Computed values

Pm-3m NbO(110) on I41/amd ZrSiO4(100) by r2SCAN+rVV10 with HSE06 band edges (remark: this method failed a lab check: a barrier's change between two metals on one substrate) -> Schottky barrier Φn 1.59 eV, Schottky barrier Φp 4.90 eV
P4̄m2 Ga₂AsP(001) [zincblende (100)]/F4̄3m zinc selenide (100) junction, fit 2 by r2SCAN+rVV10 (remark: not checked against measurements) -> barrier height for holes going from Ga₂AsP to ZnSe 0.25 eV, barrier height for electrons going from ZnSe to Ga₂AsP -0.13 eV